Calculated properties

DD-PBE0 on HSE06 geometries run on 4H-silicon carbide, nitrogen–phosphorus defect pair (N_C–P_C), 4H polytype, charge +1, spin 1/2, on the hexagonal site of C and the hexagonal site of C, about C1 symmetry, nucleus: Si with 2 C at 1.85 Å, 1 N at 1.88 Å and 1 P at 2.20 Å, with the most spin (remark: sensitive to the k-mesh) finished: local spin population from Voronoi analysis = 0.219 electrons
r²SCAN on HSE06 geometries run on diamond cubic silicon, indium–iron defect pair (In_Si–Fe_i), charge +1, spin 2, about Cs symmetry, nucleus: Si with 4 Si at 2.36 to 2.41 Å and 1 Fe at 2.83 Å, 2.83 Å from the atom with the most spin finished: local spin population from Voronoi analysis = -0.009 electrons
r²SCAN on HSE06 geometries run on germanium-I, vacancy–oxygen defect pair (V_Ge–O_i), at the measured lattice, charge -1, spin 1/2, about Cs symmetry, nucleus: Ge with 4 Ge at 2.46 to 2.55 Å, 5.55 Å from the atom with the most spin (remark: probably depends on the cell's size; sensitive to the k-mesh) finished: local spin population from Voronoi analysis = 0.058 electrons
r²SCAN on HSE06 geometries run on β-silicon nitride (P6_3/m, no. 176), phosphorus–vacancy defect pair (P_Si–V_N), charge -3, spin 1/2, on the N site with 3 Si at a mean 1.74 Å, about Cs symmetry, nucleus: Si with 4 N at 1.63 to 1.78 Å, 4.07 Å from the atom with the most spin (remark: its atoms moved far from the named sites) finished: local spin population from Voronoi analysis = 0.013 electrons